DFT results

HSE gives Ag1 Pt2 Zr1 (space group I4/mmm) an elastic constant C13 of 159.9 GPa, an elastic constant C33 of 305.4 GPa, an elastic constant C44 of 105.4 GPa, a Poisson's ratio (Hill average) of 0.314, a longitudinal speed of sound in a polycrystal of 4.580 km/s and a transverse speed of sound in a polycrystal of 2.387 km/s.
GGA-PBEsol gives Fe1 Ir1 Si2 (space group P4/mmm) an elastic constant C13 of 215.9 GPa, an elastic constant C33 of 370.0 GPa, an elastic constant C44 of 83.24 GPa, a Poisson's ratio (Hill average) of 0.340, a longitudinal speed of sound in a polycrystal of 6.000 km/s and a transverse speed of sound in a polycrystal of 2.955 km/s.
GGA-PBEsol gives Hf2CSb (space group R-3m) an elastic constant C13 of 111.9 GPa, an elastic constant C33 of 230.0 GPa, an elastic constant C44 of 53.97 GPa, a Drude plasma energy (mean over directions) of 5.277 eV, a Drude plasma energy (in the basal plane) of 6.090 eV and a Drude plasma energy (along c) of 3.060 eV.
HSE12s+SOC predicts that PdPbF6 (space group R-3) (remark: doubtful: it relaxed to a cell whose proportions differ from the given one's by over 8%) has an elastic constant C13 of 4.13 GPa, an elastic constant C33 of 22.29 GPa, an elastic constant C44 of 13.13 GPa, a Poisson's ratio (Hill average) of -0.080, a longitudinal speed of sound in a polycrystal of 1.914 km/s and a transverse speed of sound in a polycrystal of 1.403 km/s.
GGA-PBEsol predicts that B4PAsSb2 (space group I-42m) has an elastic constant C13 of 68.95 GPa, an elastic constant C33 of 244.8 GPa, an elastic constant C44 of 125.5 GPa, a Poisson's ratio (Hill average) of 0.167, a Vickers hardness (empirical estimate) of 16.26 GPa and a longitudinal speed of sound in a polycrystal of 7.046 km/s.
GGA-PBEsol gives In1 Lu2 Zr1 (space group P4/mmm) an elastic constant C13 of 62.56 GPa, an elastic constant C33 of 97.11 GPa, an elastic constant C44 of 70.67 GPa, a Poisson's ratio (Hill average) of 0.253, a longitudinal speed of sound in a polycrystal of 3.669 km/s and a transverse speed of sound in a polycrystal of 2.111 km/s.
GGA-PBEsol predicts that Ba2 S3 Sr1 (space group P-3m1) has an elastic constant C13 of 34.62 GPa, an elastic constant C33 of 76.72 GPa, an elastic constant C44 of 37.68 GPa, a Poisson's ratio (Hill average) of 0.254, a longitudinal speed of sound in a polycrystal of 4.517 km/s and a transverse speed of sound in a polycrystal of 2.595 km/s.
HSE predicts that Na1 Pt2 Se3 (space group R-3m) has an elastic constant C13 of 17.30 GPa, an elastic constant C33 of 32.36 GPa, an elastic constant C44 of 5.37 GPa, a Poisson's ratio (Hill average) of 0.314, a longitudinal speed of sound in a polycrystal of 2.630 km/s and a transverse speed of sound in a polycrystal of 1.369 km/s.